[GGA-PBEsol] Cu2PdAg5Fe in Fmm2, No. 42: Ag–neighbour distance averaged over the 12 closest atoms = 2.782 Å
[r²SCAN] Ag7CuRh6 in Amm2, No. 38: Ag–neighbour distance averaged over the 12 closest atoms = 2.832 Å
[r²SCAN] SnAg5 in C2/m, No. 12: Ag–neighbour distance averaged over the 12 closest atoms = 2.956 Å